Compound & Case & Method & Remark & Result \\
\hline
elementary step SiH2I2* → SiH2I* + I* on the Si termination of Mo3Si(110) at 8.9 nm⁻² Cl precoverage & surface cell area 1.35 nm² & harmonic transition-state theory on RPBE//rev-vdW-DF2 & the layer rearranges into a higher form than its reference, and a lower one may exist & log10 of the backward rate constant in s⁻¹ (300 °C, per site at unit coverages) 1.8; log10 of the reaction probability per collision from the gas (300 °C, if the layer doesn't block it) -45.4 \\
decomposition of surface-bound H2O to surface-bound OH and H on Ir(211) with 14.6 coadsorbed F atoms per nm² & surface cell area 1.09 nm² & harmonic transition-state theory on optB88-vdW//rev-vdW-DF2 & the same calculation in rev-vdW-DF2 missed its lab check on clean surfaces' barriers; the layer rearranges into a lower form than its reference; the layer rearranges into a higher form than its reference, and a lower one may exist; the layer has a lower arrangement that the search missed; the barrier may be too high, as the path starts above the reactants' lowest state & log10 of the backward rate constant in s⁻¹ (300 °C, per site at unit coverages) 6.6 \\
the reaction SiH2Cl2* → SiHCl2* + H* on Si-terminated IrSi(011) (axes b < a < c) precovered with 7.6 Si per nm² & 1.57 nm² cell & harmonic transition-state theory on rev-vdW-DF2 & this method missed its lab check on clean surfaces' barriers; a pose with a barely broken bond is lower; an adsorbed state may be short-lived & log10 of the backward rate constant in s⁻¹ (300 °C, per site at unit coverages) 3.0 \\
dissociation of adsorbed SiBr2 to adsorbed SiBr and Br on Sc/Si-terminated ScSi(010) (unit cell with c < a < b) & - & harmonic transition-state theory on optB88-vdW//rev-vdW-DF2 & the same calculation in rev-vdW-DF2 missed its lab check on barriers; an adsorbate has partly split; no saddle was found on the path & log10 of the backward rate constant in s⁻¹ (300 °C, per site at unit coverages) 1.5 \\
reaction Rh(MeCp)(chd)* + O* → Rh(cyclo[CH2CHCHCHCHCH])(MeCp)* + OH* on Rh(100) & chd: 1,3-cyclohexadiene & harmonic transition-state theory on optB88-vdW//rev-vdW-DF2 & the same calculation in rev-vdW-DF2 missed its lab check on barriers; a bond is so stretched that an adsorbate may be little more than its pieces & log10 of the backward rate constant in s⁻¹ (300 °C, per site at unit coverages) -12.2 \\
bond scission in MoN(PF3)3* to give MoN(PF3)2* and PF3* on a β-Mo2N(001) slab terminated by Mo and N atoms & - & harmonic transition-state theory on rev-vdW-DF2 & this method missed its lab check on barriers & log10 of the backward rate constant in s⁻¹ (300 °C, per site at unit coverages) 6.4 \\
decomposition of surface-bound HCHO to surface-bound HCO and H on Mo(110) with 10.7 coadsorbed O atoms per nm² & surface cell area 1.12 nm² & harmonic transition-state theory on r²SCAN+rVV10//rev-vdW-DF2 & the same calculation in rev-vdW-DF2 missed its lab check on clean surfaces' barriers; the layer rearranges into a lower form than its reference; the layer has a lower arrangement that the search missed & log10 of the backward rate constant in s⁻¹ (300 °C, per site at unit coverages) 3.2 \\
elementary step Si2H6(ads) → SiH3SiH2(ads) + H(ads) on CsCl-structured RuSi(110) terminated by both Ru and Si, at CO precoverage of 6.2 nm⁻² & surface cell area 0.97 nm² & harmonic transition-state theory on RPBE//rev-vdW-DF2 & the saddle has no imaginary mode on a rigid slab & log10 of the backward rate constant in s⁻¹ (300 °C, per site at unit coverages) 2.2 \\
adsorbed HCl splitting into Cl* and H* on the Al/Ir-terminated IrAl (110) facet precovered with 7.8 Cl per nm² & surface cell area 1.02 nm² & harmonic transition-state theory on optB88-vdW//rev-vdW-DF2 & the same calculation in rev-vdW-DF2 missed its lab check on clean surfaces' barriers; the layer rearranges into a higher form than its reference, and a lower one may exist; the barrier may be too high, as the path starts above the reactants' lowest state & log10 of the backward rate constant in s⁻¹ (300 °C, per site at unit coverages) 6.5 \\
the reaction CO2* → CO* + O* on Ru(10-15) precovered with 8.9 O per nm² & 1.35 nm² cell & harmonic transition-state theory on RPBE//rev-vdW-DF2 & the layer rearranges into a higher form than its reference, and a lower one may exist; the barrier may be too high, as the path starts above the reactants' lowest state; the search may have missed a lower arrangement of the layer & log10 of the backward rate constant in s⁻¹ (300 °C, per site at unit coverages) 5.7 \\
SiH2Cl2* dissociation to SiH2Cl* and Cl* on C6H6-precovered (1.7 nm⁻²), Si-terminated C54-TiSi2(111) & surface cell area 1.82 nm² & harmonic transition-state theory on optB88-vdW//rev-vdW-DF2 & the same calculation in rev-vdW-DF2 missed its lab check on clean surfaces' barriers; the saddle has no imaginary mode on a rigid slab & log10 of the backward rate constant in s⁻¹ (300 °C, per site at unit coverages) 7.9; log10 of the reaction probability per collision from the gas (300 °C, if the layer doesn't block it) 0.0 \\
reaction AlH2(EtCp)* → AlH2* + (EtCp)* on Al/Ru-terminated RuAl(110) & - & harmonic transition-state theory on RPBE//rev-vdW-DF2 & close to its periodic image, so may depend on the cell's size; the barrier may be too low, as DFT didn't follow the whole path & log10 of the backward rate constant in s⁻¹ (300 °C, per site at unit coverages) 3.2; log10 of the reaction probability per collision from the gas (300 °C) 0.0 \\
the reaction cyclo[CH(SiI2)CHCHCHCH]* → (Cp)* + SiI2* on Ni/Si-terminated NiSi(010) (axes b < a < c) & - & harmonic transition-state theory on optB88-vdW//rev-vdW-DF2 & the same calculation in rev-vdW-DF2 missed its lab check on barriers; the barrier may be far too high, as the path may not begin at the reactant's lowest pose & log10 of the backward rate constant in s⁻¹ (300 °C, per site at unit coverages) 2.4 \\
elementary step SiH2I2* → SiHI2* + H* on the Si termination of TaSi2(10-12) at 7.9 nm⁻² Br precoverage & surface cell area 1.53 nm² & harmonic transition-state theory on RPBE//rev-vdW-DF2 & the surface itself rearranges; the layer has a lower arrangement that the search missed; the layer rearranges into a higher form than its reference, and a lower one may exist; may include a further rebuilding of the surface; the barrier may be far too high, as the top wasn't joined to the reactant; no saddle, as the path falls straight to the products & log10 of the backward rate constant in s⁻¹ (300 °C, per site at unit coverages) -2.2 \\
reaction HfCpCl* → Hf(Cp)* + Cl* on Si-terminated HfSi(210) (axes b < c < a) & - & harmonic transition-state theory on optB88-vdW//rev-vdW-DF2 & the same calculation in rev-vdW-DF2 missed its lab check on barriers; a lower minimum than the products' lies just after the saddle & log10 of the backward rate constant in s⁻¹ (300 °C, per site at unit coverages) 9.9 \\
the reaction [CH3][N]1[SiH]2[N]([CH3])[C]12[CH3]* → [CH3][N]1[Si]2[N]([CH3])[C]12[CH3]* + H* on Ni(111) & - & harmonic transition-state theory on optB88-vdW//rev-vdW-DF2 & the same calculation in rev-vdW-DF2 missed its lab check on barriers; it probably has a faster way to split & log10 of the backward rate constant in s⁻¹ (300 °C, per site at unit coverages) 10.3; log10 of the reaction probability per collision from the gas (300 °C) 0.0 \\